Simulation summary

| Crystal | Symmetry | Case | Theory | Remark | Result |
|---|---|---|---|---|---|
| 4H-silicon carbide | P63mc, hexagonal | S-O pair (S_C–O_i), 4H polytype, charge 0, on the C site with 4 Si at 1.89 Å, atom: Si with 1 O at 1.74 Å, 3 C at 1.88 to 1.94 Å and 1 S at 2.27 Å, 1.7 Å from the defect | r2SCAN ΔSCF | such values missed their lab check; the frozen core may make Si's shifts 10 to 20% too large | Si 2p binding energy shift with respect to the corresponding site in the pristine bulk 0.37 eV; Si 2p binding energy minus its site-averaged value in the defect-free lattice 0.39 eV; Si 2p BE shift due to initial-state effects, relative to the same lattice site in the pristine bulk 0.38 eV; final-state relaxation contribution to the Si 2p BE shift from the perfect-lattice value at the same site -0.01 eV |
| perovskite (SrZrO3)_8 cell with 1 Sr missing and Ta occupying 2 of the Zr positions | - | lowest arrangement found, stress-free, space group P1, pseudocubic axes a ≤ b ≤ c | PBEsol on r2SCAN+rVV10 geometries | not checked against measurements | mean Ta Born charge Z* parallel to a 7.29 e; average Z*bb(Ta) 7.19 e; mean tantalum Born dynamical charge along c 7.26 e; mean O Born charge Z* parallel to a -2.86 e; average Z*bb(O) -2.84 e; mean oxygen Born dynamical charge along c -2.90 e |
| gaseous Ga(OH)(Me-amd)2 | - | name: bis(N,N'-dimethylacetamidinato)(hydroxo)gallium | binary-encounter-Bethe (BEB) theory on Hartree-Fock orbitals with an ωB97M-V threshold | not checked against measurements | σ_ion (total, electron impact, 50 eV) 30.2 Å²; σ_ion (total, electron impact, 70 eV) 32.5 Å²; σ_ion (total, electron impact, 100 eV) 32.2 Å²; σ_ion (total, electron impact, 200 eV) 26.2 Å²; σ_ion (total, electron impact, 500 eV) 15.8 Å²; σ_ion (total, electron impact, 1000 eV) 9.74 Å² |
| β-Ga2O3 | C2/m | Ca on Ga's site next to Si on Ga's site, charge +1, spin 1/2, on the Ga site with 4 O at a mean 1.84 Å and the Ga site with 6 O at a mean 2.00 Å, about C1 symmetry, nucleus: Ca with 6 O at 2.18 to 2.32 Å, part of the defect, 2.32 Å from the atom with the most spin | PBEsol on HSE06 geometries | the isotropic part lacks core polarization | A_iso(⁴³Ca) 1.71 MHz; anisotropic ⁴³Ca hyperfine constant b (A∥ = a + 2b) -0.09 MHz |